Calculated properties

GFN1-xTB (tight binding) run on Ga2AlP3 in I-4m2, (001) plane strained biaxially by +0.75% finished: energy relative to the unstrained structure = 0.789 meV per atom, mean in-plane stress (negative in compression) = 0.756 GPa
HSE run on HfPtNiCu in Pmmm finished: atomic volume = 14.5 Å^3/atom
OFR2 run on CsBiSeS in Cm finished: harmonic average of the effective mass of holes over crystal directions = 1.634 m_0
HSE run on PtRhAl2 in I-4m2, on the lattice of PtNiAl2 finished: calculated bandgap = 0.00 eV